compound & case & theory & remark & ²H C_Q [MHz] & η (EFG) \\
\hline
amorphous In-Ga-O with In:Ga = 2:1 & H atom (neighbours Ga at 1.74 Å (which has 5 O), In at 1.90 Å (4 O); nearest O at 2.63 and 2.66 Å) at an O vacancy holding one H (charge -1; as H on metal; the missing O was bonded to 2 In and 1 Ga; nearest metals Ga at 1.8 Å, In at 2.0 Å, In at 2.4 Å, In at 3.4 Å and In at 3.5 Å) & HSE06 on r²SCAN geometries & such values missed their lab check, which had only other elements; a learned potential made the glass; it may ionize in a larger cell; metals trap two of the electrons, and in HSE06 such forms are almost never as stable as charge +1; includes a lasting rearrangement of the glass & 0.059 & 0.19 \\
amorphous In-Zn-O with In:Zn = 1:3 & H atom (of a hydroxyl; nearest O at 0.997 and 1.66 Å; its O has Zn at 2.01 Å (which has 4 O), In at 2.10 Å (5 O), In at 2.54 Å (6 O)) at interstitial H (charge +1; as a hydroxyl; nearest metals Zn at 2.3 Å, Zn at 2.5 Å, In at 2.8 Å, In at 2.8 Å and In at 3.0 Å) & HSE06 on r²SCAN geometries & such values missed their lab check, which had only other elements; a learned potential made the glass; includes a lasting rearrangement of the glass & 0.206 & 0.05 \\
amorphous In-Zn-O with In:Zn = 1:5 & H atom (of a hydroxyl; nearest O at 0.976 and 1.85 Å; its O has Zn at 1.96 Å (which has 4 O), Zn at 2.00 Å (4 O), Zn at 2.21 Å (5 O)) at interstitial H (charge -1; as a hydroxyl; nearest metals Zn at 2.3 Å, Zn at 2.5 Å, Zn at 2.5 Å, Zn at 2.5 Å and In at 2.8 Å) & LAK on r²SCAN geometries & such values missed their lab check, which had only other elements; a learned potential made the glass; it may ionize in a larger cell; metals trap two of the electrons, and in HSE06 such forms are almost never as stable as charge +1; includes a lasting rearrangement of the glass & 0.257 & 0.06 \\
amorphous oxide with a metal composition of In:Ga:Zn = 2:1:3 & H atom (of a hydroxyl; nearest O at 0.988 and 2.54 Å; its O has Zn at 2.05 Å (which has 4 O), In at 2.16 Å (5 O), In at 2.51 Å (6 O); H at 1.59 Å) at two interstitial H from a split H2 (charge 0; as one H on metal and a hydroxyl; the metals nearest to either H are Zn at 1.7 Å, Zn at 1.8 Å, Zn at 2.2 Å, In at 2.6 Å and In at 2.8 Å) & LAK on r²SCAN geometries & such values missed their lab check, which had only other elements; a learned potential made the glass & 0.229 & 0.07 \\